r2SCAN and HSE06 gives 6H-BaTcO3 (P63/mmc) a position of the strongest infrared absorption band of 523 cm-1, an intensity of the strongest IR band of 2633 km/mol, a summed IR intensity ΣI_IR of 6750 km/mol and a max. polar LO freq. of 731 cm-1.